{"formula": "Sc₃Co₂Ga₉", "sg": "Immm", "xc": "r²SCAN, for the best-conducting or the mean polarisation", "remark": "above a zero of ε1 at 0.50 eV that is too damped to count", "energy of the lowest plasmon for the best-conducting or the mean polarisation [eV]": 15.13}